Crystal	Space group	System	Functional	Remark	Result
CdSc2O2	I4/mmm	-	isotropic Eliashberg theory in r2SCAN	-	isotropic Eliashberg Tc 0.0 K
(111)-oriented perovskite RhTmO3 surface	-	-	r2SCAN+rVV10	may be polar	E_surf 2.3 J m⁻²
B2 MoTa	-	-	the Boltzmann equation for a metal (on r2SCAN's electron-phonon coupling, with PBEsol's spin-orbit correction)	-	electronic mean free path ℓ at T = 300 K from r²SCAN, with any spin–orbit coupling correction included 16.6 nm; ρph(300 K) from r2SCAN with any SOC correction 4.53 μΩ cm; electrical resistivity of a square nanowire 8 nm wide at 300 K (r2SCAN, with any SOC correction) 14.2 μΩ cm; Drude transport lifetime τtr at T = 300 K 17.4 fs; ρ_max/ρ_min over directions (r2SCAN, SOC-corrected where applicable) 1.00; minimum over directions of the phonon-limited resistivity ρ at 300 K (r2SCAN, with SOC correction if any) 4.53 μΩ cm
ZnGeAsP	I212121	-	Boltzmann equation in r2SCAN+rVV10	-	wave-like tunneling fraction of the lattice thermal conductivity at 300 K from r2SCAN with van der Waals corrections 0.42 %; ratio of largest to smallest principal lattice thermal conductivity at 300 K from the phonon Boltzmann equation at the r²SCAN level 1.09; lattice thermal conductivity along the least conductive direction at 300 K (BTE, r2SCAN) 22.35 W/m·K; average frequency-normalised phonon broadening at 300 K from r2SCAN including dispersion interactions 0.7 %; mean κ_lat at T = 300 K obtained by solving the phonon Boltzmann equation with r2SCAN force constants 23.21 W/m·K
wurtzite-derived orthorhombic zinc tin nitride	Pna2_1	-	an optimally tuned hybrid (PBE-based)	-	tuned short-range exact-exchange admixture 19.2 %; spread Ω of the Wannier function used in the optimal tuning 1.58 Å²
(213)-oriented Fe5SiB2 surface	I4/mcm	-	r2SCAN	-	E_surf 2.4 J m⁻²
MnCrO4	Cmcm	-	HSE06	-	HSE06 birefringence at 193 nm 0.246; n(193 nm, HSE06) 1.90
calcite-type zinc(II) carbonate	-	-	an optimally tuned hybrid (PBE-based, with a spin-orbit correction)	-	computed lowest direct band gap minus fundamental band gap from the optimally tuned hybrid 0.98 eV
Ca5MnO6	C2/m	-	r2SCAN+U	-	net spin moment 0.0 μB/atom
VSiO3	C2/c	-	r2SCAN	-	computed direct band gap 2.11 eV
ZnBeSi2As4	I-4	-	r2SCAN	-	crystal density 4.42 g cm⁻³; E_hull (compound itself excluded from the hull) 9 meV/atom; cohesion energy 3.53 eV/atom
Cu2GaBS4	I-4	-	r2SCAN+rVV10	-	computed Eg 2.2 eV
PaVO5	Pbcm	-	Meep, on r2SCAN+rVV10 with the gap of HSE06	-	extinction ratio of the wire grid at 365 nm 3.3 dB; WGP transmission T (λ = 365 nm) 91 %
RhLa3O6	P2_1/c	temperature: 300	r2SCAN	-	largest principal value of the r2SCAN BTE lattice thermal conductivity tensor at 300 K 2.01 W/m·K; Tr(κL)/3 of the isotopically pure material at 300 K (BTE, r2SCAN functional) 1.98 W/m·K; four-phonon contribution to the total scattering rate of heat-carrying phonons at 300 K (BTE, r2SCAN) 5.6 %; r2SCAN BTE mean free path Λ50 at 50% thermal conductivity accumulation at 300 K 23.5 nm; BTE-calculated LTC along the a axis at 300 K using r2SCAN 1.96 W/m·K; κL along b at 300 K (r2SCAN, phonon BTE) 2.01 W/m·K
AuCaAs	P6_3/mmc	-	r2SCAN	-	crystal density 7.72 g cm⁻³; E_hull (compound itself excluded from the hull) -125 meV/atom; cohesion energy 3.78 eV/atom; D(EF) 0.03 per eV per atom
Na4TeO5	P-1	-	r2SCAN	-	B0 66 GPa
Ni4MgO8	R-3m	-	r2SCAN+U	without scattering by spins	κph,a (600 K, r2SCAN+U BTE) 19.37 W/m·K; b-axis lattice thermal conductivity κl at T = 600 K from Boltzmann transport theory at the r²SCAN+U level 19.37 W/m·K; lattice thermal conductivity along the c axis at 600 K (BTE, r2SCAN+U) 4.16 W/m·K; lattice thermal conductivity along the most conductive direction at 600 K (BTE, r2SCAN+U) 19.37 W/m·K; κl,avg (600 K, isotopically pure, BTE, r²SCAN+U) 14.55 W/m·K
PtHf3C	Cmcm	-	Boltzmann equation in r2SCAN	-	fraction of the phonon thermal conductivity carried by interband tunneling at 300 K (r2SCAN BTE) 1.43 %; r2SCAN Boltzmann-equation mean phonon linewidth relative to frequency at 300 K 0.55 %
Ag2BeSiTe4	I-42m	-	phonons at Γ and the response to a field (r2SCAN)	-	total (electronic + ionic) dielectric constant passed to AMSET 11.6; effective polar phonon frequency in energy units 24 meV
(001)-oriented MoHfSi surface	Pnma	-	r2SCAN+rVV10	-	E_surf 2.9 J m⁻²
(100)-oriented Au4Ca5 surface	P2_1/c	-	r2SCAN+rVV10	-	E_surf 0.8 J m⁻²
ScAgSe2	P3m1	-	r2SCANh	-	computed Eg 2.1 eV
Zn8Te7Se	P-42m	-	r2SCAN+rVV10	-	net spin moment 0.0 μB/atom
Na2AuSn3	P63/mmc	-	r2SCAN	-	B0 42 GPa
Zn3Pt2Ba3	Cmcm	-	Meep, on r2SCAN	-	extinction ratio of the wire grid at 193 nm 8.7 dB; WGP transmission T (λ = 193 nm) 21 %
K2GdCl5	Pnma	-	r2SCAN+rVV10	-	formation energy -2.6 eV/atom
WSrBa2O6	C2/m	-	r2SCAN	-	high-frequency dielectric constant ε∞ (r2SCAN) 4.10
In3Pd2K	P6/mmm	-	r2SCAN+rVV10	-	shear modulus 16 GPa; E-modulus 44 GPa
MgBr2	Ibam	-	HSE06+D3	-	net spin moment 0.0 μB/atom
CdAg2GeTe4	I-4	-	r2SCAN	-	BTE-calculated LTC along the a axis at 300 K using r2SCAN 1.09 W/m·K; κL along b at 300 K (r2SCAN, phonon BTE) 1.09 W/m·K; phonon thermal conductivity along the c axis at 300 K from r2SCAN Boltzmann transport calculations 1.12 W/m·K; r2SCAN BTE mean free path Λ50 at 50% thermal conductivity accumulation at 300 K 61.1 nm; Tr(κL)/3 of the isotopically pure material at 300 K (BTE, r2SCAN functional) 1.11 W/m·K; four-phonon contribution to the total scattering rate of heat-carrying phonons at 300 K (BTE, r2SCAN) 26.5 %
Ag3Rb3P2	R-3m	-	HSE06	-	computed Eg 2.0 eV
K2SO3	P-3m1	-	r2SCAN	-	cell volume per atom 18 A^3/atom